a-GaZnO (Ga:Zn = 1:1), Zn atom (neighbours O at 1.86, 2.02, 2.16 and 2.18 Å; nearest metal Zn at 2.87 Å; 2.42 Å from the defect) at an O vacancy (charge +2; the missing O was bonded to 1 Ga and 2 Zn; nearest metals Zn at 1.9 Å, Ga at 2.4 Å, Zn at 2.4 Å, Ga at 2.7 Å and Zn at 2.8 Å); LAK on r2SCAN geometries (remark: such values missed their lab check; a learned potential made the glass; the sign means little, as η is near 1); quadrupole coupling C_Q of ⁶⁷Zn: 39.5 MHz; field-gradient asymmetry η: 0.89
a-InZnO (In:Zn = 1:5), Zn atom (with a share of the trapped electrons; neighbours O at 1.98, 2.00 and 2.18 Å; nearest metal Zn at 2.46 Å; 1.67 Å from the defect) at an O vacancy (charge 0; the missing O was bonded to 4 Zn; nearest metals Zn at 1.7 Å, Zn at 1.7 Å, Zn at 1.8 Å, Zn at 2.4 Å and Zn at 3.2 Å); r2SCAN (remark: such values missed their lab check; a learned potential made the glass); quadrupole coupling C_Q of ⁶⁷Zn: 19.3 MHz; field-gradient asymmetry η: 0.42
a-GaZnO (Ga:Zn = 1:5), Zn atom (bonded to 3 O and 1 H; to 4 O without the defect; 1.88 Å from the defect) at an O vacancy holding two H (charge 0; as two H on metals; the missing O was bonded to 1 Ga and 3 Zn; nearest metals Zn at 1.6 Å, Ga at 2.0 Å, Zn at 2.2 Å, Zn at 2.3 Å and Ga at 3.3 Å); LAK on r2SCAN geometries (remark: such values missed their lab check; a learned potential made the glass); quadrupole coupling C_Q of ⁶⁷Zn: 27.0 MHz
amorphous In-Zn oxide (In:Zn = 1:2), Zn atom (bonded to 5 O; to 4 O without the defect; 3.92 Å from the defect) at an O vacancy with one H 3.9 Å away (charge -1; as H on metal; the missing O was bonded to 1 In and 3 Zn; the metals nearest to the vacant site are In at 1.7 Å, Zn at 1.8 Å, In at 2.4 Å, In at 2.5 Å and Zn at 3.2 Å); LAK on r2SCAN geometries (remark: such values missed their lab check; a learned potential made the glass; it may ionize in a larger cell; metals trap two of the electrons, and in HSE06 such forms are almost never as stable as charge +1; includes a lasting rearrangement of the glass); quadrupole coupling C_Q of ⁶⁷Zn: 22.6 MHz
a-InZnO (In:Zn = 1:3), Zn atom (bonded to 4 O; 2.93 Å from the defect) at an O vacancy (charge +2; the missing O was bonded to 2 In and 2 Zn; nearest metals Zn at 2.3 Å, Zn at 2.4 Å, In at 2.5 Å, In at 2.6 Å and Zn at 2.9 Å); LAK on r2SCAN geometries (remark: such values missed their lab check; a learned potential made the glass; the sign means little, as η is near 1); quadrupole coupling C_Q of ⁶⁷Zn: -19.7 MHz
amorphous phase of In-Ga-Zn-O with 1:3:6 cation stoichiometry, Zn atom (bonded to 4 O; 3.28 Å from the defect) at an O vacancy holding one H (charge +1; as H on metal; the missing O was bonded to 1 Ga and 3 Zn; nearest metals Zn at 1.8 Å, Zn at 1.8 Å, Zn at 2.7 Å, Zn at 2.9 Å and Ga at 2.9 Å); HSE06 on r2SCAN geometries (remark: such values missed their lab check; a learned potential made the glass; includes a lasting rearrangement of the glass); quadrupole coupling C_Q of ⁶⁷Zn: 16.0 MHz
a-GaZnO (Ga:Zn = 2:1), Zn atom (bonded to 4 O; 3.10 Å from the defect) at an O vacancy (charge +2; the missing O was bonded to 2 Ga and 1 Zn; nearest metals Ga at 2.3 Å, Ga at 2.5 Å, Ga at 2.6 Å, Zn at 3.1 Å and Ga at 3.4 Å); HSE06 on r2SCAN geometries (remark: such values missed their lab check; a learned potential made the glass); quadrupole coupling C_Q of ⁶⁷Zn: 20.9 MHz